Computed values

Formula  Space group  System  Theory  Remark  Result
S₂Sn  P-3m1, #164  1T phase, slip plane (0001), shear direction [-1100], remaining stresses relaxed to zero  r²SCAN+rVV10  this method missed its lab check; the indices depend on the axes' setting, which may be turned 180° about c from the usual one  ideal shear strength τ_max (first peak of true stress vs. strain) 0.94 GPa; normalized ideal shear strength τ_max/G 0.097
CH₃CH(CH₃)OH* → CH₃CH(CH₂)OH* + H* on acac-precovered Ru(0001) (2.5 acac/nm²)  -  1.59 nm² cell, acac: acetylacetonate  harmonic transition-state theory on optB88-vdW//rev-vdW-DF2  the same calculation in rev-vdW-DF2 missed its lab check on clean surfaces' barriers; any barrier to entering the layer is left out; may be too fast, as any rise to the separated fragments isn't counted  base-10 logarithm of the reaction probability per incident gas molecule at 300 °C, if not blocked by the layer -3.4